Computed values

cubic ordered ZnSe$_{0.25}$S$_{0.75}$ (space group P$\bar{4}$3m), interstitial Cl atom, ordered alloy
functional: r²SCAN with HSE06 band edges
remark: a lower state may be missing; a further charge may be stable
lowest stable charge: -1 e

cubic ordered In$_{0.75}$Al$_{0.25}$As (space group P$\bar{4}$3m), substitutional Rh on the Al site, ordered alloy
functional: HSE06
lowest stable charge: -1 e

MgZnSe2 (space group P-4m2), interstitial Si, an ordered alloy
functional: r²SCAN+rVV10 with HSE06 band edges
remark: a lower state may be missing; a charge may not be stable; a further charge may be stable
lowest stable charge: -2 e

ordered Hf$_{0.5}$Zr$_{0.5}$O$_2$ (space group P$\bar{1}$), substitutional K on the Hf site, ordered alloy
functional: r²SCAN with HSE06 band edges
remark: a further charge may be stable
lowest stable charge: -3 e

1T-HfS$_2$, substitutional Ag on the Hf site
functional: DD-RSH-CAM
remark: a lower state may be missing
lowest stable charge: -3 e

A-La$_2$O$_3$, substitutional In on the La site
functional: HSE06
remark: a further charge may be stable
lowest stable charge: -2 e

orthorhombic Si$_2$CN$_4$ (space group Aea2), substitutional La on the C site
functional: r²SCAN with HSE06 band edges
remark: a further charge may be stable; the carriers may be the host's own; a charge may not be stable; this method missed its lab check
lowest stable charge: -2 e

orthorhombic Ta$_3$N$_5$ (space group Cmcm), interstitial Pt atom
functional: r²SCAN with HSE06 band edges
remark: a lower state may be missing; a further charge may be stable
lowest stable charge: 0.00 e

rhombohedral BaTiO$_3$, interstitial Ta atom
functional: r²SCAN with HSE06 band edges
remark: a lower state may be missing; a further charge may be stable
lowest stable charge: 3 e

ZrSiO4 (space group I41/amd), Fe on Si's site
functional: HSE06
remark: this method missed its lab check
lowest stable charge: -2 e

monoclinic Al$_7$BN$_8$ (space group Cm), substitutional Fe on the Al site, atomically ordered alloy, substitution at the 4b Wyckoff site, 4 neighbouring N atoms, average site–N distance 1.90 Å
functional: HSE06
remark: a charge may not be stable; the carriers may be the host's own; a further charge may be stable; this method missed its lab check
lowest stable charge: -2 e

Al8SbAs7 (space group F-43m), interstitial Cr, an ordered alloy
functional: DD-RSH-CAM
remark: a lower state may be missing; a further charge may be stable; this method missed its lab check
lowest stable charge: 0.00 e

ferroelectric LiTaO$_3$ (space group R3c), interstitial Fe atom
functional: r²SCAN with HSE06 band edges
remark: a lower state may be missing; a charge may not be stable
lowest stable charge: -2 e

Pb2ZrTiO6 (space group R3m), interstitial Fe
functional: DD-RSH-CAM
remark: a lower state may be missing; a further charge may be stable; this method missed its lab check
lowest stable charge: 0.00 e

α-Si$_3$N$_4$ (space group P31c), interstitial Mn atom
functional: r²SCAN with HSE06 band edges
remark: a lower state may be missing; a further charge may be stable; a charge may not be stable; the carriers may be the host's own
lowest stable charge: -4 e

alpha-quartz GeO2 (space group P3121), Pd on Ge's site
functional: r²SCAN with HSE06 band edges
remark: a charge may not be stable; a further charge may be stable
lowest stable charge: -4 e

tetragonal ordered Ga$_{0.5}$Al$_{0.5}$Sb (space group P$\bar{4}$m2), substitutional As on the Al site, ordered alloy
functional: DD-RSH-CAM
lowest stable charge: 0.00 e

cubic Sc2O3 (space group Ia-3), Sr on Sc's site, on the 8a site with 6 O neighbours at a mean 2.12 Å
functional: r²SCAN with HSE06 band edges
remark: a lower state may be missing; this method missed its lab check
lowest stable charge: -1 e